Simulation summary

OH-terminated m-HfO2(-111) (terminal OH: 2.3 nm⁻², bridging OH: 2.3 nm⁻²), O atom (bonded to C, and to Hf of the surface) of intact adsorbed RuCpEt(CO)2, θ = 0.76 nm⁻² by HSE06 ΔSCF on r2SCAN+rVV10 geometries (remark: its lab check passed, but had no case like this) => O 1s core ionization energy (relative to the vacuum level of the surface with no adsorbate, calibrated using one experimental peak) 538.77 eV, O 1s binding energy shift relative to the substrate peak 3.58 eV